Simulation summary

tetragonal GaZn$_2$Ca$_3$ in P4/mmm, +1% biaxial strain in the (100) plane / HISS / density of states within about 0.2 eV of the Fermi level: 0.469 states/eV per atom
tetragonal InCa$_2$O$_3$Cl in P4/nmm / r2SCAN+D3(BJ) (remark: without LO-TO splitting) / top optical phonon: 705 cm-1
trigonal SnSi$_5$C$_6$ in P3m1 / DFT-PBEsol / lowest optical phonon at the zone centre (negative if imaginary): 93.19 cm⁻¹ / mean electronic relative permittivity: 7.628 / mean lattice thermal conductivity at 300 K: 146.2 W/(m K) / lattice thermal conductivity across the c axis at 300 K: 192.0 W/(m K) / mean lattice thermal conductivity at 300 K with a single isotope of each element: 180.8 W/(m K) / long-wavelength refractive index (mean over directions): 2.762
IrCuAl2 in P-6m2 / hybrid DFT (HSE06) / volume: 14 Å³/atom
tetragonal AlGa$_2$Ir$_3$ in P4/mmm / DFT (r2SCAN) / bulk modulus: 247 GPa
tetragonal MgLuNO in P4/mmm, +3% biaxial strain in the (110) plane / rev-vdW-DF2 / volume: 13 Å³/atom
monoclinic ordered Ba$_2$Si$_{0.5}$Ge$_{0.5}$S$_2$Se$_2$ in Pm, +1.5% uniaxial strain along [010], other dimensions held / DD-RSH-CAM / theoretical band gap: 3.9 eV
monoclinic ordered Na$_2$PtSTe$_{0.5}$Se$_{0.5}$ in Cm / hybrid DFT (HSE06) / theoretical band gap: 1.7 eV
rhombohedral Zr$_3$S$_2$Se$_4$ in R3, at 1 GPa / r2SCAN+D3(BJ) / lattice constant a: 6.457 Å / lattice constant c: 17.89 Å / density: 5.042 g/cm³ / mean distance to the nearest neighbour: 2.610 Å / shortest distance from Zr to its first shell of neighbours: 2.554 Å / longest distance from Zr to its first shell of neighbours: 2.689 Å
cubic YBa$_2$AsO$_6$ in Fm$\bar{3}$m / SOGGA / lowest optical phonon at the zone centre (negative if imaginary): 117.3 cm⁻¹
rhombohedral ZrHf$_3$N$_3$ in R3m / DFT (r2SCAN) / density of states within about 0.2 eV of the Fermi level: 0.571 states/eV per atom
tetragonal FeCrV$_4$ in P4/mmm, +1% biaxial strain in the (001) plane / DFT (r2SCAN) / lowest optical phonon at the zone centre (negative if imaginary): 107.6 cm⁻¹
tetragonal ordered Ga$_{0.2}$Al$_{0.8}$P in I$\bar{4}$m2 / DFT-PBEsol (remark: doubtful) / mean electron mass: 0.33 m_e
rhombohedral Y$_2$SeH$_4$ in R$\bar{3}$m / r2SCAN-L / volume: 12 Å³/atom
orthorhombic CdHf$_2$N in Cmcm / DFT-PBEsol (remark: without LO-TO splitting) / top optical phonon: 565 cm-1
Mg3HgTe4 in Pm / DFT-PBEsol / lowest optical phonon at the zone centre (negative if imaginary): 23.43 cm⁻¹
rhombohedral Ag$_2$CaGe in R$\bar{3}$m / DFT-PBEsol / elastic Debye temperature: 208.9 K
monoclinic WInN$_3$ in P2$_1$/m / MS0 / hole mass (harmonic mean over directions): 1.474 m_e
trigonal CdLiRbF$_6$ in P312 / DFT-PBEsol / volume: 17 Å³/atom
ZnTiF6 in Fm-3m / SevenNet-0+D3(BJ) (machine-learned potential) / bulk modulus: 84 GPa
Hf2Cr3Mn in R-3m / optPBE-vdW / density of states within about 0.2 eV of the Fermi level: 0.734 states/eV per atom
monoclinic NaSbOCl$_4$ in C2/m / DFT (LDA) (remark: doubtful) / hole mass (harmonic mean over directions): 1.442 m_e
rhombohedral ordered In$_2$Si$_{1.5}$Ge$_{0.5}$O$_7$ in R$\bar{3}$m / r2SCAN+D3(BJ)-ATM / energy of formation: -2.3 eV/atom
monoclinic ordered In$_{0.5}$Ga$_{0.5}$Se$_{0.5}$S$_{0.25}$Te$_{0.25}$ in Cm / PBE0 / theoretical band gap: 1.9 eV